First-principles data

[derived from G0W0 from r2SCAN] Mg2Ga2Se5 (space group P-3m1): theoretical absolute difference between the G0W0 band gap and 2.3 eV = 0.32 eV
[derived from G0W0 from r2SCAN] RbPt2Se3 (space group R-3m): theoretical absolute difference between the G0W0 band gap and 2.3 eV = 0.55 eV